Formula & Symmetry & Method & Result \\
\hline
ScIrO3 & Pnma & DFT-HSE06 & computed least direct gap 3.25 eV \\
Mg-Zr compound MgZr$_{8}$ & Cmcm & DFT-r2SCAN & volume 23.3 Å³/atom \\
NbFeBe & Imma & DFT-r2SCAN & bulk modulus 166 GPa \\
NbOBr$_{2}$Cl & C2 & r2SCAN+rVV10 & formation energy -1.71 eV/atom \\
ordered Cu$_{2}$ZnSn$_{0.875}$Ge$_{0.125}$S$_{4}$ & Cm & r2SCANh & computed band gap 1.20 eV \\
neodymium platinum silicide (NdPtSi) & I4$_{1}$md & DFT-r2SCAN & bulk modulus 123 GPa \\
Na$_{3}$SbSe$_{3}$ & P2$_{1}$3 & G₀W₀@r2SCAN & computed band gap by G0W0 3.29 eV \\
orthorhombic ZnGeN$_{2}$(100) surface & Pna2$_{1}$ & DFT-r2SCAN & ionization energy 5.61 eV \\